Simulation summary

formula  space group  functional  E_f [eV atom⁻¹]  measured
chromium difluoride  P2_1/c  r2SCAN+U  -2.69  formation enthalpy = -181 kcal/mol (single crystal, 298 K)
Ba2BiInS5  Cmc2_1  PBE0  -1.42  -
lawrencite (iron(II) chloride)  R-3m  rVV10  -0.89  formation enthalpy = -342.67 kJ/mol, or -1.1838 eV/atom (298 K)
fluorite-type cobalt disilicide  Fm-3m  PBE0  -0.27  formation enthalpy = -102.9 kJ/mol, or -0.3555 eV/atom
CrB  Cmcm  optB88-vdW  -0.47  formation enthalpy = -75.4 kJ/mol, or -0.391 eV/atom (orthorhombic)
HoRh  Pm-3m  rev-vdW-DF2  -0.92  formation enthalpy = -174 kJ/mol (298 K, high temperature calorimetry)
hexagonal tantalum disilicide  -  r2SCAN-L  -0.34  formation enthalpy = -117 kJ/mol (298 K)
pyrochlore ytterbium dititanate  -  optB86b-vdW  -3.26  -
chalcopyrite cadmium germanium diphosphide  I-42d  vdW-DF-cx  -0.08  formation enthalpy = -97.2 kJ/mol, or -0.252 eV/atom
CsSbSe2  P21/c  revPBE  -0.70  -
chalcopyrite CdSnP2  I-42d  vdW-DF2  -0.12  formation enthalpy = -89.8 kJ/mol
Ni2B  I4/mcm  BEEF-vdW  -0.25  formation enthalpy = -63.8 kJ/mol (tetragonal, 298 K)